Calculated properties

Hf2PdSi2 [Immm], at 4.5 GPa; HSE06 hybrid DFT; volume per atom 16.1 A^3/atom
orthorhombic Rb2PdF3Cl [Amm2]; SevenNet-l3i5 (machine-learned potential); volume per atom 24.6 A^3/atom
tetragonal strontium hafnium platinum arsenide (SrHfPtAs2) [I-4m2]; DFT (PBEsol); volume per atom 22.0 A^3/atom
orthorhombic lanthanum scandium aluminum nitride (LaSc2AlN4) [Pmmm]; r²SCAN+SOC; volume per atom 12.5 A^3/atom
Mg3Rh2CuIn3 [P-62m]; r2SCAN meta-GGA; volume per atom 17.4 A^3/atom
rhombohedral CaScTeSe [R3m]; r2SCAN meta-GGA; volume per atom 25.5 A^3/atom
rhombohedral Rh4Bi4Se3S [R3]; PET-OMat-S+D3(BJ) (machine-learned potential); volume per atom 20.5 A^3/atom
orthorhombic In2Al2NP3 [Pmm2], under uniaxial strain of -3% in the [010] direction; PET-OMAD-S (machine-learned potential); volume per atom 19.6 A^3/atom
Cs2NaIrO6 [Fm-3m]; r2SCAN meta-GGA; volume per atom 16.3 A^3/atom
orthorhombic WNbCSi [Pmm2]; PET-MAD-S 1.6 (machine-learned potential); volume per atom 13.6 A^3/atom
hexagonal hafnium zirconium platinum nitride (HfZrPtN) [P-6m2]; LAK; volume per atom 16.0 A^3/atom
orthorhombic RuNO2F6 [Cmmm], P = 6 GPa; rVV10 (remark: doubtful: it relaxed to a cell whose proportions differ from the given one's by over 8%); volume per atom 11.2 A^3/atom
tetragonal gadolinium zirconium oxide (Gd3ZrO) [P-4m2], under uniaxial strain of -3% in the [001] direction; DFT (PBEsol); volume per atom 21.9 A^3/atom
Zn4S3Se [P-4m2]; DFT (PBEsol); volume per atom 20.0 A^3/atom
cubic lanthanum yttrium selenide (La3YSe4) [Pm-3m]; DFT (PBEsol); volume per atom 26.3 A^3/atom
rhombohedral lithium strontium antimonide (Li4SrSb2) [R-3m]; HSE06 hybrid DFT; volume per atom 23.0 A^3/atom